Computed values

| formula | space group | system | theory | remark | effective mass of electrons [mₑ] |
|---|---|---|---|---|---|
| Al5Ga3N8 | C222 | +1.5% uniaxial strain along [100] | TASK | - | 0.37 |
| lithium calcium silver chloride LiCa<sub>2</sub>AgCl<sub>6</sub> | R3 | - | r2SCAN | - | 0.53 |
| p-chloranil (C<sub>6</sub>Cl<sub>4</sub>O<sub>2</sub>) | - | (001) plane strained biaxially by -0.75% | r2SCAN+D3(BJ) | doubtful | 3.61 |
| lanthanum gold oxide LaAuO<sub>2</sub> | Pnnm | +1.5% equibiaxial strain in (010), other strain components zero | optB88-vdW | - | 0.47 |
| Mg<sub>3</sub>SnSe<sub>2</sub>Te<sub>2</sub> | R3m | (11-20) plane strained biaxially by +1.2% | r2SCAN | - | 0.25 |
| C<sub>10</sub>H<sub>8</sub>Cl<sub>2</sub>CuI<sub>2</sub>N<sub>2</sub> | P-1 | +1% axial strain in the [100] direction | HSE06+D3(BJ) | doubtful | 2.97 |
| Na4K2I5Cl | C2/m | - | r2SCAN | - | 0.33 |
| ordered LiIn<sub>0.5</sub>Al<sub>0.5</sub>STe<sub>0.5</sub>Se<sub>0.5</sub> | P1 | - | PBEsol | - | 0.30 |
| C54H58Ge2 | P-1 | - | LDA | - | 1.50 |
| thiourea (CH<sub>4</sub>N<sub>2</sub>S) | P2<sub>1</sub>/c | - | vdW-DF-C09 | - | 1.20 |
| scandium indium aluminum nitride Sc<sub>2</sub>In<sub>2</sub>Al<sub>3</sub>N<sub>7</sub> | Cm | -2.4% axial strain in the [010] direction | vdW-DF-cx | - | 0.83 |
| lithium gallium selenide (LiGaSe<sub>2</sub>) | Pccm | - | r2SCAN+D3(BJ) | - | 0.52 |